formula; case; theory; remark; EB(O 1s) − ⟨EB(O 1s, defect-free film)⟩ [eV]
amorphous InGaZnO4 cooled from the melt at 270 K/ps; "O atom (neighbours Ga at 1.85 Å (which has 4 O), Ga at 1.96 Å (4 O), Zn at 2.00 Å (4 O); 2.29 Å from the defect) at an O vacancy (charge +2; the missing O was bonded to 1 In, 1 Ga and 1 Zn; nearest metals In at 1.9 Å, Zn at 2.0 Å, Ga at 2.5 Å, Ga at 3.1 Å and Ga at 3.3 Å)"; r2SCAN ΔSCF; "not checked against measurements; a learned potential made the glass; without the cell's charged background, about 0.2 eV higher per unit of positive charge"; 0.85